{"compound": "Sb3AlSe2S2Te2", "space_group": "Cm", "method": "r2SCAN+D3(BJ)", "orientationally averaged effective hole mass (harmonic average) [m_0]": 0.451}
{"compound": "ordered CuIn₀.₅Al₀.₅O₂", "space_group": "P2/m", "method": "mBJ", "remark": "doubtful", "orientationally averaged effective hole mass (harmonic average) [m_0]": 1.404}
{"compound": "ZrSrAsPO₈", "space_group": "Cm", "method": "rMGGAC", "remark": "doubtful", "orientationally averaged effective hole mass (harmonic average) [m_0]": 4.952}
{"compound": "CdK₂SiSe₄", "space_group": "I4̄", "method": "rev-vdW-DF2", "remark": "doubtful", "orientationally averaged effective hole mass (harmonic average) [m_0]": 1.411}
{"compound": "AlZn₂LiSe₄", "space_group": "I4̄", "method": "DFT-PBEsol", "orientationally averaged effective hole mass (harmonic average) [m_0]": 0.415, "isotropic shear modulus μ (Hill approximation) [GPa]": 22.90, "polycrystalline Young's modulus (Hill) [GPa]": 59.98, "elastic constant C11 [GPa]": 71.59, "elastic constant C12 [GPa]": 43.52}
{"compound": "PdPtAgS3", "space_group": "C2/m", "method": "LMBJ", "orientationally averaged effective hole mass (harmonic average) [m_0]": 1.039}
{"compound": "Au₂SiTe₃", "space_group": "Cmc2₁", "method": "SCAN+rVV10", "orientationally averaged effective hole mass (harmonic average) [m_0]": 0.700}
{"compound": "PbSrS₂O₈", "space_group": "P3̄m1", "method": "LMBJ", "orientationally averaged effective hole mass (harmonic average) [m_0]": 1.814}
{"compound": "NaSr2AsO", "space_group": "P4/mmm", "method": "rMS-RPBEl", "orientationally averaged effective hole mass (harmonic average) [m_0]": 0.231}
{"compound": "SnBaNaK", "space_group": "F4̄3m", "method": "TASK", "orientationally averaged effective hole mass (harmonic average) [m_0]": 0.764}
{"compound": "Lu₂LaF₃At₆", "space_group": "Cm", "method": "rVV10", "orientationally averaged effective hole mass (harmonic average) [m_0]": 0.418}
{"compound": "RuYKH₆", "space_group": "F4̄3m", "method": "N12", "remark": "doubtful", "orientationally averaged effective hole mass (harmonic average) [m_0]": 5.629}
{"compound": "InYS₂", "space_group": "R3̄m", "method": "SOGGA", "orientationally averaged effective hole mass (harmonic average) [m_0]": 0.260, "isotropic shear modulus μ (Hill approximation) [GPa]": 28.39, "polycrystalline Young's modulus (Hill) [GPa]": 71.29, "elastic constant C11 [GPa]": 86.07, "elastic constant C12 [GPa]": 22.44}
{"compound": "Li₄HF₃", "space_group": "Pm3̄m", "method": "PBEsol+D3(BJ)", "orientationally averaged effective hole mass (harmonic average) [m_0]": 1.933}
{"compound": "Zn₃Cd₂MgSe₆", "space_group": "P3m1", "method": "DFT (r2SCAN)", "orientationally averaged effective hole mass (harmonic average) [m_0]": 0.419}
{"compound": "silver metaborate", "space_group": "C2/m", "method": "DFT-PBEsol", "orientationally averaged effective hole mass (harmonic average) [m_0]": 1.954}
{"compound": "InSrSiH", "space_group": "P3m1", "method": "MGGAC", "orientationally averaged effective hole mass (harmonic average) [m_0]": 0.197}
{"compound": "Te₂As₂S", "space_group": "R3̄m", "method": "rev-vdW-DF2", "remark": "doubtful", "orientationally averaged effective hole mass (harmonic average) [m_0]": 0.350}
{"compound": "ordered Cs₀.₅Na₀.₅MgSb", "space_group": "P3̄m1", "method": "DFT (r2SCAN)", "orientationally averaged effective hole mass (harmonic average) [m_0]": 0.737}
{"compound": "Y2SH4", "space_group": "R-3m", "method": "DFT (r2SCAN)", "orientationally averaged effective hole mass (harmonic average) [m_0]": 0.143}
{"compound": "In₂ZnSiO₆", "space_group": "R3", "method": "rMS-RPBEl", "orientationally averaged effective hole mass (harmonic average) [m_0]": 2.386}
{"compound": "Cu2O3", "space_group": "Fdd2", "method": "AK13", "remark": "doubtful", "orientationally averaged effective hole mass (harmonic average) [m_0]": 8.608}
{"compound": "K2SeS", "space_group": "P63mc", "method": "optPBE-vdW", "orientationally averaged effective hole mass (harmonic average) [m_0]": 1.017, "isotropic shear modulus μ (Hill approximation) [GPa]": 10.14, "polycrystalline Young's modulus (Hill) [GPa]": 25.43, "maximum zone-centre vibrational frequency of the computational cell [1/cm]": 329.6, "alloy formation enthalpy from the P63/mmc parent compounds KS and KSe [meV/atom]": 8.845, "ν_H": 0.254}
{"compound": "La₄O₄TeS", "space_group": "Cmmm", "method": "DFT (r2SCAN)", "orientationally averaged effective hole mass (harmonic average) [m_0]": 0.708}